{"compound": "SrCa3Pb6Ga2", "space_group": "R3m", "system": "on the lattice of SrCa3Mg6Ga2", "method": "r2SCAN+SOC", "remark": "doubtful", "DOS within ~0.4 eV of EF [states/eV per atom]": 0.425}
{"compound": "BIn4P5", "space_group": "R3m", "method": "rMS-RPBEl", "remark": "doubtful: it includes the strain energy of another functional's geometry", "enthalpy of formation [eV/atom]": 0.0}
{"compound": "HfNbC2", "space_group": "R3m", "method": "HSE12s+SOC", "DOS within ~0.2 eV of EF [states/eV per atom]": 0.424, "mean carrier speed at the Fermi energy [10⁵ m/s]": 3.727}
{"compound": "ClH2K3", "space_group": "P-3m1", "method": "SevenNet-0 (machine-learned potential)", "volume [Å³ per atom]": 27}
{"compound": "cesium thallium chloride Cs2TlCl3", "space_group": "Immm", "system": "-0.75% (001) biaxial strain", "method": "r2SCAN meta-GGA", "calculated electronic band gap [eV]": 4.4}
{"compound": "manganese germanide Mn2Ge", "space_group": "P6_3/mmc", "system": "under +1.5% shear between [0001] and [11-20]", "method": "r2SCAN meta-GGA", "remark": "without LO-TO splitting", "highest Γ-point phonon frequency [cm^-1]": 278}
{"compound": "sodium lead chloride Na2PbCl4", "space_group": "Cmmm", "method": "r2SCAN meta-GGA", "density [g/cm³]": 3.428, "mean nearest-neighbour (NN) spacing [Å]": 2.875, "unit-cell parameter a [Å]": 7.933, "unit-cell parameter b [Å]": 11.60, "cell parameter along the c axis [Å]": 4.157, "average distance from the Cl site to its first coordination shell [Å]": 2.881}
{"compound": "magnesium mercury chloride MgHg2Cl6", "space_group": "C2/m", "method": "r2SCAN+rVV10", "remark": "doubtful: it includes the strain energy of another functional's geometry", "enthalpy of formation [eV/atom]": -1.2}
{"compound": "gold indium antimonide Au2In2Sb", "space_group": "P-3m1", "method": "r2SCAN+rVV10", "calculated electronic band gap [eV]": 0.0}
{"compound": "Bi4O4STe", "space_group": "Cmmm", "method": "HSE06 hybrid DFT", "remark": "without LO-TO splitting", "highest Γ-point phonon frequency [cm^-1]": 478}
{"compound": "Ba2MgB2O6", "space_group": "R-3m", "method": "HSE06 hybrid DFT", "calculated minimum direct band gap [eV]": 6.636}
{"compound": "Cs4Au2SbAs", "space_group": "Amm2", "method": "AK13", "remark": "doubtful", "orientationally averaged effective hole mass (harmonic average) [m_e]": 1.926}
{"compound": "barium bismuth oxide BaBi2O4", "space_group": "C2/m", "system": "under biaxial strain of +2.4% in the (100) plane, other dimensions fixed", "method": "r2SCAN+D3(BJ)-ATM", "ΔE vs. the undeformed cell [meV per atom]": 5.376, "average of the two in-plane principal stresses (tension taken as positive) [GPa]": 1.770}
{"compound": "ordered InP0.4As0.4Sb0.2", "space_group": "Cm", "method": "DFT (PBEsol)", "enthalpy of formation [eV/atom]": -0.2}
{"compound": "ordered Ga0.75Al0.25P0.5As0.5", "space_group": "Amm2", "method": "HSE06 hybrid DFT", "remark": "doubtful: it includes the strain energy of another functional's geometry", "enthalpy of formation [eV/atom]": -0.5}
{"compound": "calcium zinc copper oxide Ca4ZnCuO6", "space_group": "C2/m", "method": "AM05", "remark": "doubtful: the gap is so narrow that the bands may be inverted", "orientationally averaged effective hole mass (harmonic average) [m_e]": 2.158}